At the r²SCAN+rVV10 level, the (101̄) face of YScTe₃ (No. 11) (Te termination above Te and Sc, from the bulk band edges) shows an electron affinity of 4.66 eV. At the DFT-HSE06 level, the (0001) face of Ba₃Sc₄O₉ (No. 148) (Sc termination above 3 O, from the bulk band edges) shows an electron affinity of -2.21 eV. At the DFT-r2SCAN level, the (213̄0) face of BaBPO₅ (No. 152) (O (out of BO₂) termination above BaPO₂ (out of Ba₂BP₂O₂), O, a half layer of O, BaP, BO (out of BO₂), O, 2 O (out of 3 O), O, BO₂, BaBPO₂ (out of Ba₂BP₂O₂), O, a half layer of O and BaP, from the bulk band edges) shows an electron affinity of 0.80 eV. According to DFT-HSE06, the (101̄1) face of Sr₃YFeO₆ (No. 167) (a half layer of Fe termination above O, from the bulk band edges) has an electron affinity of 2.00 eV. At the DFT-r2SCAN level, the (100) face of LaNiBi (No. 216) (a half layer of Ni termination above LaBi, from the bulk band edges) shows an electron affinity of 3.13 eV. According to DFT-HSE06, the (010) face of Ca₅Al₂Si₃O₁₄ (No. 15) (2 O (out of 8 O) termination above 6 O (out of 8 O) and Ca, from the bulk band edges) has an electron affinity of 0.22 eV. At the DFT-HSE06 level, the (010) surface of Nd2NCl3 (Pbcn) (ending in 0.5 Cl (out of NCl) over Nd, Cl, NCl0.5 (out of NCl) and Cl, from the bulk band edges) (remark: 4f levels left out) shows an electron affinity of 2.19 eV. At the DFT-r2SCAN level, the (110) surface of PtAs2 (Pa-3) (ending in As over Pt2As2, from the bulk band edges) shows an electron affinity of 4.71 eV. At the DFT-HSE06 level, the (100) face of Ba₇In₂Se₆F₈ (No. 12) (Se termination above Se, BaIn, Ba, F, F and Se, from the bulk band edges) shows an electron affinity of 4.33 eV. At the DFT-HSE06 level, the (11-1) surface of Ba2LaNbO6 (C2/m) (ending in O over LaNbO2, from the bulk band edges) shows an electron affinity of 1.31 eV. According to r²SCAN+rVV10, the (0001) surface of SbSiSe3 (R-3) (ending in 3 Se over Si, from the bulk band edges) has an electron affinity of 4.37 eV. At the DFT-HSE06 level, the (110) face of CuInS₂ (No. 33) (CuS termination above S, from the bulk band edges) shows an electron affinity of 4.92 eV. When CuInS2 (chalcopyrite, I-42d) is measured, the electron affinity is 4.04 eV. At the DFT-HSE06 level, the (0001) face of Rb₃Au₃Sb₂ (No. 166) (a half layer of Rb termination above Sb, from the bulk band edges) shows an electron affinity of 1.55 eV. According to r²SCAN+U, the (201) face of Mg₄MnO₅ (No. 12) (a half layer of Mn termination above O, from the bulk band edges) has an electron affinity of 0.32 eV. According to r²SCAN+rVV10, the (010) surface of Ge5Te4S (Imm2) (ending in GeTe over Te, from the bulk band edges) has an electron affinity of 3.90 eV. According to DFT-r2SCAN, the (311̄) face of Pb₂(SO₄)F₂ (No. 15) (O (out of PbOF) termination above PbF (out of PbOF) and S, from the bulk band edges) has an electron affinity of 2.12 eV. According to DFT-HSE06, the (110) face of MgGeAs₂ (No. 122) (As termination above MgGe, from the bulk band edges) has an electron affinity of 3.87 eV. At the DFT-HSE06 level, the (110) surface of Sr2Ru3O8 (C2/m) (ending in O over O and Sr, from the bulk band edges) shows an electron affinity of 2.84 eV. According to r²SCAN+rVV10, the (110) face of Al₂SeS₂ (No. 109) (Al termination above a half layer of S and Se, from the bulk band edges) has an electron affinity of 2.89 eV. At the r²SCAN+rVV10 level, the (011) face of K₂Na(CO₃)(HCO₃)·2H₂O (No. 62) (OH termination above H, from the bulk band edges) shows an electron affinity of 0.02 eV. At the DFT-r2SCAN level, the (1-11) surface of Ag2Mo2O7 (P-1) (ending in O over Ag, from the bulk band edges) shows an electron affinity of 4.14 eV. At the DFT-r2SCAN level, the (010) face of FeAs₂ (No. 58) (As termination above Fe, from the bulk band edges) shows an electron affinity of 5.04 eV. At the DFT-HSE06 level, the (010) surface of Cu2CdGeSeS3 (Cm) (ending in half a plane of CuS over CuS, from the bulk band edges) shows an electron affinity of 4.72 eV. At the DFT-HSE06 level, the (110) face of Cs₂YbCl₄ (No. 139) (a half layer of Cl termination above Cs₂YbCl₂, from the bulk band edges) shows an electron affinity of 1.47 eV. According to DFT-r2SCAN, the (110) face of ordered Ba₀.₇₅Sr₀.₂₅TiO₃ (No. 107) (a half layer of O termination above BaSrTi₂O₂, from the bulk band edges) has an electron affinity of 3.91 eV. According to r²SCAN+U, the (001) face of CoNbO₄ (No. 12) (2 O termination above Co, from the bulk band edges) has an electron affinity of 5.18 eV. According to DFT-HSE06, the (0001) face of VFe₄AlSi₂ (No. 166) (Fe termination above Si, from the bulk band edges) has an electron affinity of 2.51 eV. At the r²SCAN+rVV10 level, the (110) face of Ag₂ZnI₄ (No. 31) (Zn termination above I, from the bulk band edges) shows an electron affinity of 3.56 eV. According to DFT-HSE06, the (100) face of KV(SO₄)₂ (No. 12) (O termination above O, from the bulk band edges) has an electron affinity of 5.14 eV. According to r²SCAN+rVV10, the (001) face of Ba₅Cd₂Sb₄O₂ (No. 12) (Cd termination above Sb, from the bulk band edges) has an electron affinity of 3.72 eV. According to DFT-r2SCAN, the (110) surface of CuB4O7 (Cmcm) (ending in BO over 3 O, from the bulk band edges) has an electron affinity of 5.45 eV. According to DFT-r2SCAN, the (001) face of CuP₂ (No. 14) (CuP termination above P, from the bulk band edges) has an electron affinity of 4.09 eV.